DFT results

Compound, System, Method, Remark, Result
SiH3SiH2SiH2 coadsorbed with a pre-existing Cp adlayer (1.9 per nm²) on Co/Si-terminated CoSi(100), 1.56 nm² of surface per periodic cell, rev-vdW-DF2, this method missed its lab check on clean surfaces; an adsorbate has partly split, formation energy ΔE_f with respect to gaseous SiH4 and H2 -3.12 eV
SiH2OC(CH3)(CHC(CH3)(O)) on the (100) surface of rhodium, -, rev-vdW-DF2, "this method missed its lab check; some starts fell apart, so it may be short-lived", ΔE_f [CH4(g)/H2O(g)/SiH4(g)/H2(g) reference] 1.98 eV
CuH on Al/Cu-terminated η2-CuAl(001) (axis setting b < c < a), -, r2SCAN+rVV10//rev-vdW-DF2, the same calculation in rev-vdW-DF2 missed its lab check, energy of formation from Cu(s) and H2(g) -0.10 eV
near-interfacial O_i defect in an a-SiO2/a-InGaZnO4 stack, "6.2 Å into the amorphous SiO2 from interface 2, bonded to 1 O + 1 Si at charge 0, Fermi level at the VBM of amorphous InGaZnO4, against O2 molecules", HISS, one site in one model; not checked against measurements, defect formation energy in charge state 0 1.61 eV
"surface-bound Al(N(CH3)2)2 on RuAl (110), Al/Ru-terminated", -, r2SCAN+rVV10//rev-vdW-DF2, the same calculation in rev-vdW-DF2 missed its lab check; the slab's lower magnetic state isn't used, "formation energy relative to Al(s), CH4(g), NH3(g) and H2(g) 1.32 eV"
"SiCl adsorbed on (112)-oriented, Si-terminated tetragonal WSi2 after predeposition of 14.5 Si atoms per nm²", 1.24 nm² of surface per periodic cell, RPBE//rev-vdW-DF2, the same calculation in rev-vdW-DF2 missed its lab check on clean surfaces; the surface itself rearranges; the layer rearranges into a lower form than its reference; the search may have missed a lower arrangement of the layer, "E_form (ref. SiH4(g), HCl(g), H2(g)) -1.07 eV; change in adsorption energy relative to the clean surface (positive = weaker binding) -0.42 eV"
substitutional Ga on the Si site near the interface of Si3N4 on the polar faces of GaN, "2.8 Å into the amorphous Si3N4 from interface 2, the N face, (000-1), of GaN against Si3N4, at a site bonded to 4 N, Fermi level at the VBM of GaN, against α-Ga and Si", DFT-HSE06, one site in one model; a hybrid's energy for a metal is a doubtful reference; not checked against measurements, defect formation energy in charge state 0 3.34 eV; defect formation energy in charge state -1 4.21 eV
OH adsorbed on Mo(110) precovered with 1.7 C6H6 per nm², 1.75 nm² cell, rev-vdW-DF2, this method missed its lab check on clean surfaces, formation energy ΔE_f with respect to gaseous H2O and H2 -1.29 eV
Hf(NH)Br3 adsorbed on Hf/N-terminated HfN(100), -, rev-vdW-DF2, this method missed its lab check, "formation energy relative to Hf(s), HBr(g), NH3(g) and H2(g) -9.15 eV"
hydrogen atom adsorbed on Al/Ir-terminated IrAl (110) at an Al(CH3) precoverage of 5.9 per nm², 1.02 nm² of surface per periodic cell, r2SCAN+rVV10//rev-vdW-DF2, the same calculation in rev-vdW-DF2 missed its lab check on clean surfaces, "ΔE_form, H2(g) reference -0.33 eV; change in adsorption energy relative to the clean surface (positive = weaker binding) 0.40 eV"
Ir(cyclo[C(CH2CH2)CHCHCHCH])(cod) adsorbed on Ir(100), "cod: 1,5-cyclooctadiene", r2SCAN+rVV10//rev-vdW-DF2, "the same calculation in rev-vdW-DF2 missed its lab check; an adsorbate's ring lies on the surface, and has nearly left its metal", "formation energy with Ir(s), CH4(g) and H2(g) as reference states 12.02 eV"
N on O's site in amorphous Ga-Zn oxide (Ga:Zn = 1:2), "at an O site originally bonded to Ga at 1.86 Å, Ga at 1.88 Å, Zn at 1.96 Å, Fermi level at the conduction band minimum, against ½N2 and ½O2", HISS, "a learned potential made the glass; not checked against measurements, and a related check on crystals missed; a single hole may be bound too weakly; one site in one model", formation energy in charge state 0 4.51 eV
interstitial Si near the interface of SiO2 on Si3N4, "2.3 Å into the amorphous Si3N4 from interface 1, bonded to 2 N at charge +2, bonded to 1 N + 3 Si at charge -2, Fermi level at the VBM of amorphous Si3N4, against Si", HISS, one site in one model; includes a wider rearrangement of the stack; the defect moves or rebonds away from this site; not converged with the cell's size; not checked against measurements, defect formation energy in charge state -2 9.91 eV
a-In2O3 with interstitial F, "site where it relaxes to a fluoride ion in the -1 charge state, d(F–In) = 2.17, 2.19, 2.59 Å, E_F = E_C, μ_F = ½E(F2)", DFT-r2SCAN, a learned potential made the glass; not checked against measurements; one site in one model, formation energy in charge state -1 -2.67 eV
dmpd adsorbed on Ru(10-15) precovered with 13.3 O per nm², "1.35 nm² cell, dmpd: 2,4-dimethylpentadienyl", RPBE//rev-vdW-DF2, "the same calculation in rev-vdW-DF2 missed its lab check on clean surfaces; the layer rearranges into a higher form than its reference, and a lower one may exist; the search may have missed a lower arrangement of the layer", formation energy ΔE_f with respect to gaseous CH4 and H2 8.87 eV; change in adsorption energy relative to the clean surface (positive = weaker binding) 3.09 eV
interstitial O at the interfaces of SiO2 with both polar surfaces of 4H-SiC, "0.3 Å into the 4H-SiC from interface 1, the Si face, (0001), of 4H-SiC against SiO2, bonded to 1 C + 1 Si at charge 0, bonded to 4 Si at charge -2, Fermi level at the VBM of 4H-SiC, against O2 molecules", DFT-HSE06, one site in one model; its depth differs with its charge; not checked against measurements, defect formation energy in charge state -1 5.38 eV; defect formation energy in charge state -2 6.43 eV
adsorbed Si(CH3)2(OC(CH3)(CHC(CH3)(O))) species on the (111) facet of Cu, -, r2SCAN+rVV10//rev-vdW-DF2, the same calculation in rev-vdW-DF2 missed its lab check, ΔE_f [CH4(g)/H2O(g)/SiH4(g)/H2(g) reference] 4.73 eV
cyclic C(CH2O)CHCHCHCH adsorbed on the Pt(111) surface, -, rev-vdW-DF2, this method missed its lab check, "E_form (ref. H2O(g), CH4(g), H2(g)) 6.00 eV"
interstitial H near the interface of HfO2/SiO2 on Si(001), "2.8 Å into the amorphous SiO2 from interface 3, the second interface of SiO2 with HfO2, bonded to 1 O at charge +1, bonded to 1 Si at charge -1, Fermi level at the VBM of Si, against H2 molecules", HISS, one site in one model; its depth differs with its charge; not checked against measurements, defect formation energy in charge state -1 1.81 eV
atomic H adsorbed on Al/Sc-terminated Al3Sc(111) precovered with 10.3 H per nm², 2.03 nm² cell, RPBE//rev-vdW-DF2, the same calculation in rev-vdW-DF2 missed its lab check on clean surfaces, "ΔE_form, H2(g) reference 0.09 eV"
"F_i defect in amorphous In-Ga-Zn oxide, cation ratio In:Ga:Zn = 2:1:3", "site where it relaxes to a fluoride ion in the -1 charge state, d(F–Zn) = 2.09 Å, d(F–In) = 2.27, 2.37 Å, E_F = E_C, μ_F = ½E(F2)", DFT-r2SCAN, a learned potential made the glass; not checked against measurements; one site in one model, formation energy in charge state -1 -3.29 eV
SiH2CH3 adsorbed on Si-terminated tetragonal MoSi2(112) precovered with 19.4 Mo per nm², 1.24 nm² cell, rev-vdW-DF2, this method missed its lab check on clean surfaces; the surface itself rearranges; the layer rearranges into a lower form than its reference; an adsorbed state may be short-lived, "E_form (ref. CH4(g), SiH4(g), H2(g)) -2.66 eV; change in adsorption energy relative to the clean surface (positive = weaker binding) -2.04 eV"
Mo(PF3) on Mo/N-terminated β-Mo2N(001), -, r2SCAN+rVV10//rev-vdW-DF2, the same calculation in rev-vdW-DF2 missed its lab check, "formation energy relative to Mo(s), HF(g), PH3(g) and H2(g) -1.35 eV"
near-interfacial O_i defect in an a-Al2O3/a-SiO2 stack, "0.3 Å into the amorphous SiO2 from interface 2, bonded to 1 Al + 1 O + 1 Si at charge 0, bonded to 3 Al at charge -2, Fermi level at the VBM of amorphous Al2O3, against O2 molecules", HISS, one site in one model; its depth differs with its charge; not checked against measurements, defect formation energy in charge state -1 4.24 eV; defect formation energy in charge state -2 6.31 eV
Ta(CH3)2(NH) on N-terminated ε-TaN(10-11), -, rev-vdW-DF2, this method missed its lab check, "formation energy relative to Ta(s), CH4(g), NH3(g) and H2(g) -1.68 eV"
a Ga vacancy near the interface of HfO2 on GaAs(110), "5.0 Å into the GaAs from interface 2, the lower (110) face of GaAs against HfO2, at a site bonded to 4 As, Fermi level at the VBM of GaAs, against α-Ga", HISS, one site in one model; a hybrid's energy for a metal is a doubtful reference; not checked against measurements, defect formation energy in charge state -2 5.37 eV; defect formation energy in charge state -3 6.32 eV
CH3CHCH adsorbed on Ti5Si3(0001) exposing both Si and Ti atoms, -, optB88-vdW//rev-vdW-DF2, "the same calculation in rev-vdW-DF2 missed its lab check; the program warned about an electronic state; some starts fell apart, so it may be short-lived", formation energy ΔE_f with respect to gaseous CH4 and H2 1.24 eV
H interstitial near the Ge(110) interface with GeO2, "1.3 Å into the amorphous GeO2 from interface 2, bonded to 1 O at charge +1, bonded to 1 O at charge -1, Fermi level at the VBM of Ge, against H2 molecules", DFT-r2SCAN, "one site in one model; the H stays a proton, with its electrons on the stack's own atoms; its depth differs with its charge; not checked against measurements", defect formation energy in charge state -1 1.03 eV
"H_i defect in amorphous In-Ga-Mg oxide, cation ratio In:Ga:Mg = 1:1:1", "averaged across sites, E_F at the CBM, relative to half the H2 energy", DFT-r2SCAN, "a learned potential made the glass; not checked against measurements; some of its traps are shallow in r2SCAN, and may ionise in a larger cell", formation energy in charge state -1 0.53 eV
O vacancy in the near-interface region of SiO2 on strained Si0.75Ge0.25(110) (matched to Si), "a-SiO2, distance to interface 1: 0.7 Å, site coordination: 2 Si, E_F = E_VBM(Si0.75Ge0.25), reference: O2 molecule", DFT-HSE06, one site in one model; not checked against measurements, defect formation energy in charge state 0 4.96 eV
"oxygen interstitial defect in a-In-Ga-O, In/Ga = 1/1", "site hosting a peroxo group at defect charge 0, one O neighboring Ga at 1.90 Å and In at 2.18 and 2.53 Å, its partner In at 2.13 and 2.43 Å, Fermi level at the bottom of the conduction band, with respect to 1/2 O2", DFT-r2SCAN, "a learned potential made the glass; not checked against measurements, and a related check on crystals missed; one site in one model", formation energy in charge state -2 -1.10 eV
an O vacancy near the interface of SiO2 on Si(110), "2.4 Å into the amorphous SiO2 from interface 1, at a site bonded to 2 Si, Fermi level at the VBM of Si, against O2 molecules", HISS, one site in one model; not checked against measurements, defect formation energy in charge state +1 8.05 eV; defect formation energy in charge state 0 5.96 eV